The (001) surface of Ta2NbSi6 (C222) (19.7 Å film) was studied in LDA (remark: doubtful: it includes the strain energy of another functional's geometry), where its surface energy equals 2.7 J/m². θ-aluminum(III) oxide (100) (C2/m) (slab thickness = 5.7 Å) was studied in PBE (remark: doubtful: it includes the strain energy of another functional's geometry), where its surface energy equals 0.6 J/m². In the lab, Al2O3 (phase not stated) shows a mean surface energy of 0.905 J/m² (face). The (110) surface of rock-salt CaO (Fm-3m) (10.2 Å film) was studied in r2SCAN (remark: doubtful: it includes the strain energy of another functional's geometry), where its surface energy equals 1.7 J/m². In the lab, CaO (Fm-3m) shows a mean surface energy of 1.31 J/m² (heat of solution). Within PBEsol, lanthanum lutetium oxide (010) (P2_1/m) (slab thickness = 7.5 Å) (remark: doubtful: it includes the strain energy of another functional's geometry) is found to have a surface energy of 1.1 J/m².